GGA-PBEsol gives the band of the rock of CH3 bonded to Si (the 3rd highest in wavenumber of 3 such; one mode per cell) at the reacting site after the step Si-H* + SiMe3(NMe2) → Si-SiMe3* + HNMe2 on Si(100)-(2×1), with one H on each dimer atom (1.2 nm² cell) (remark: the product may have lower forms) a harmonic wavenumber of 645 cm-1.
r2SCAN+rVV10 predicts that the band of the antisymmetric Si-N stretch of N bonded to Hf and two Si (one mode per cell) at the reacting site before the step N-HfCl(NH2)2* + NH3 → N-Hf(NH2)3* + HCl (earlier: HfCl4 binds at N-H and loses Cl as HCl, then NH3 replaces the grafted group's Cl with NH2, releasing HCl (twice)) on β-Si3N4(0001) with NH2 and NH coverages of 6.0 and 6.0 nm⁻² (A_cell = 1.5 nm²) (remark: such values missed their lab check in r2SCAN+rVV10) has a harmonic wavenumber of 1080 cm-1 and a harmonic wavenumber with D in place of H of 1078 cm-1.
GGA-PBEsol gives the band of the rock of CH3 bonded to C (mixed with the C-C stretch of CH3 bonded to C; the 3rd highest in wavenumber of 5 such; 6 modes per cell) at the reacting site after the step O-H* + Hf(OiPr)4 → O-Hf(OiPr)3* + iPrOH on SiO2(101) (α-cristobalite, 4.9 single silanols/nm²) (A_cell = 1.6 nm²) (remark: such values missed their lab check in r2SCAN+rVV10; another conformer than in r2SCAN+rVV10; the product may have lower forms) a harmonic wavenumber (intensity-weighted mean) of 894 cm-1.
HSE06-D3(BJ) predicts that the band of the bend of OH bonded to Al (2 modes per cell) at the reacting site after the step O-H* + HfCl4 → O-HfCl3* + HCl on AlN(10-10) with all Al on-top sites singly occupied by OH and all N on-top sites by H (A_cell = 0.9 nm²) (remark: the product may have lower forms) has a harmonic wavenumber (intensity-weighted mean) of 705 cm-1.
rev-vdW-DF2 gives the band of the O-H stretch of hydrogen-bonded OH bonded to Ga and In (the higher in wavenumber of 2 such; one mode per cell) at the reacting site after the step O-H* + WF6 → O-WF5* + HF on amorphous InGaZnO4 surface with 6.9 OH groups per nm² (A_cell = 1.2 nm²) (remark: such values missed their lab check in r2SCAN+rVV10; one small patch, and a learned potential made the glass; the product may have lower forms) a harmonic wavenumber of 3509 cm-1.
GGA-PBEsol predicts that the band of the Hf-O stretch of O bonded to Hf and Si (mixed with the antisymmetric Hf-O stretch of O bonded to three Hf and Si; one mode per cell) at the reacting site after the step O-H* + Si2Cl6 → O-Si(SiCl3)Cl2* + HCl (SiCl3 = trichlorosilyl) on hydroxylated (-111) surface of monoclinic HfO2 with 2.3 terminal OH/nm² and 2.3 bridging OH/nm² (A_cell = 1.3 nm²) (remark: such values missed their lab check in r2SCAN+rVV10; the product may have lower forms) has a harmonic wavenumber of 591 cm-1.
rev-vdW-DF2 predicts that the band of the bend of OH bonded to Al (the lower in wavenumber of 2 such; one mode per cell) at the reacting site after the step O-H* + HfCl4 → O-HfCl3* + HCl on α-Al2O3(1-102) (hydroxylated, terminal OH: 4.1 nm⁻², bridging OH: 4.1 nm⁻²) (A_cell = 1.2 nm²) (remark: such values missed their lab check in r2SCAN+rVV10; the product may have lower forms) has a harmonic wavenumber of 740 cm-1.
r2SCAN+rVV10 gives the band of the up-and-down vibration of H bonded to three Ru (one mode per cell) at the reacting site after the step MeOH → OMe* + H* (MeOH dissociates at a bond to H) on Ru(0001), with a quarter layer of O in hcp hollows (2×2) (1.0 nm² cell) (remark: such values missed their lab check in r2SCAN+rVV10; the product may have lower forms) a harmonic wavenumber of 1189 cm-1 and a harmonic wavenumber with D in place of H of 843 cm-1.
r2SCAN+rVV10 predicts that the band of the bend of OH bonded to three La (the 2nd highest in wavenumber of 3 such; one mode per cell) at the reacting site before the step O-HfCl3* + H2O → O-HfCl2(OH)* + HCl (earlier: HfCl4 binds at O-H and loses Cl as HCl) on hydroxylated hexagonal La2O3(0001) surface with 10.0 OH/nm² (A_cell = 1.2 nm²) (remark: such values missed their lab check in r2SCAN+rVV10; one of several forms of this termination; less sure, as it couples to atoms that were held) has a harmonic wavenumber of 632 cm-1.
r²SCAN gives a pair made of a substitutional P atom and a substitutional P atom in germanium-I (at the measured lattice, charge 0, D3d symmetry, local vibrational mode: the highest of 2, shared by the defect's P and P, 2-fold degenerate) (remark: a nearby empty level may soften the modes too much; the cell may be too small; may depend on the cell's size and k-points) a harmonic wavenumber of 356 cm-1.
GGA-PBEsol predicts that the band of the torsion of SH bonded to Zn (mixed with the torsion of SH2 bonded to Zn; one mode per cell) at the reacting site before the step S-H* + MoO2Cl2 → S-MoO2Cl* + HCl on mixed adlayer of H2S, SH and H on sphalerite-structure ZnS(110), formed by adsorbing one molecule per top-layer Zn and dissociating a third of the molecules (A_cell = 1.2 nm²) (remark: less sure, as it couples to atoms that were held) has a harmonic wavenumber of 455 cm-1.
r²SCAN predicts that C on Si's site next to Ti on Si's site in 4H-SiC [P63mc] (4H polytype, charge -1, C1 symmetry, local vibrational mode: the 2nd highest of 5, mostly of atoms other than the defect's C, in a phonon gap) (remark: its lab check passed, but had no case like this) has a harmonic wavenumber of 707 cm-1, a harmonic wavenumber (96-site cell, one k-point) of 705 cm-1, a harmonic wavenumber (¹³C in place of ¹²C at the defect's C) of 706 cm-1 and a harmonic wavenumber (¹³C in place of ¹²C at a C 1.66 Å from the defect's C) of 697 cm-1.